Simulation summary

SCAN gives VO3 [P6322] (remark: doubtful: the run may have ended in a false, metastable or unconverged electronic or spin state) a DOS near EF (about ±0.2 eV) of 0.872 states/eV per atom and a highest spin magnetic moment among all atomic sites of 0.000 Bohr magnetons.
LAK gives ordered Sn₀.₅Ge₀.₅ [Cm, monoclinic] a DOS near EF (about ±0.2 eV) of 0.357 states/eV per atom and an average Fermi velocity of 6.324 10⁵ m/s.
PBEsol gives CN₂Nb₂Ti [Cm, monoclinic] a DOS near EF (about ±0.2 eV) of 0.623 states/eV per atom, a shear modulus (VRH average) of 169.7 GPa, a Young's modulus (Voigt–Reuss–Hill average) of 427.7 GPa, a directionally averaged bare plasma frequency of 3.715 eV, a (ρλ)_avg over directions of 11.25 10⁻¹⁶ Ω m² and an isotropic Poisson ratio (VRH) of 0.260.
r²SCAN predicts that Bi₂La₃Se [Immm, orthorhombic] (at the lattice parameters of La₃Bi₂Te) has a DOS near EF (about ±0.2 eV) of 0.396 states/eV per atom.
optB88-vdW gives N₂VY [R3̄m, rhombohedral] (at the lattice parameters of YTaN₂) a DOS near EF (about ±0.2 eV) of 0.598 states/eV per atom and an average Fermi velocity of 2.487 10⁵ m/s.
rev-vdW-DF2 gives AlCu₄Sc [F4̄3m, cubic] a DOS near EF (about ±0.2 eV) of 0.175 states/eV per atom.
vdW-DF-cx predicts that HfSTe [R3̄m, rhombohedral] has a DOS near EF (about ±0.2 eV) of 0.215 states/eV per atom.
r²SCAN predicts that Ni₂Re [Cmcm, orthorhombic] has a DOS near EF (about ±0.2 eV) of 0.678 states/eV per atom.
WC predicts that Ti3Pt2Au [P4/mmm] (on the lattice of Sc3Pt2Au) has a DOS near EF (about ±0.2 eV) of 1.461 states/eV per atom, a spin polarisation of the electronic states near the Fermi level of 26.64 % and a highest spin magnetic moment among all atomic sites of 0.631 Bohr magnetons.
TM predicts that MoTaTiW [F4̄3m, cubic] has a DOS near EF (about ±0.2 eV) of 1.213 states/eV per atom and an average Fermi velocity of 5.090 10⁵ m/s.
PBEsol predicts that Hf2SiAs3 [P-4m2] has a DOS near EF (about ±0.2 eV) of 0.293 states/eV per atom, a directionally averaged bare plasma frequency of 3.838 eV, an ab-plane unscreened plasma frequency of 4.456 eV, a free-carrier plasma energy in the c direction of 2.119 eV, a (ρλ)_avg over directions of 21.22 10⁻¹⁶ Ω m² and a product of resistivity and electron mean free path in the ab plane of 16.41 10⁻¹⁶ Ω m².
WC gives CdRh2In [Fm-3m] a DOS near EF (about ±0.2 eV) of 0.366 states/eV per atom and an average Fermi velocity of 5.987 10⁵ m/s.